DFT results

* sodium iron trifluoride (Cmcm): r2SCAN+U ΔE_f -2.72 eV/atom
* BiMn2O2(PO4) (Pnma): HSE06 high-frequency dielectric constant ε_∞ 3.58, index of refraction 1.89, optical anisotropy Δn 0.118, below-bandgap Fresnel reflectance 0.095, electronic polarizability α_e 14.6 Å³ per formula unit
* Ba2MgB2S6 (C2/m), electrons: HSE06 + SOC thermopower S with 1e+18 carriers/cm³ at 600 K -610 μV K⁻¹, thermopower S with 1e+19 carriers/cm³ at 600 K -412 μV K⁻¹, thermopower S with 1e+20 carriers/cm³ at 600 K -218 μV K⁻¹, thermopower S with 1e+21 carriers/cm³ at 600 K -59 μV K⁻¹
* Sr3MgPdO6 (R-3c), p-type transport: r2SCAN + SOC thermopower S with 1e+18 carriers/cm³ at 600 K 778 μV K⁻¹, thermopower S with 1e+19 carriers/cm³ at 600 K 579 μV K⁻¹, thermopower S with 1e+20 carriers/cm³ at 600 K 381 μV K⁻¹, thermopower S with 1e+21 carriers/cm³ at 600 K 183 μV K⁻¹